{"formula": "Al8P5As3", "sg": "Amm2, #38", "case": "Amm2 site ordering, fraction of unlike pairs = 54%", "xc": "GFN1-xTB (tight binding)", "relative energy vs. the Amm2 ordering with 38% heteroatomic pairs [meV/atom]": -5.591}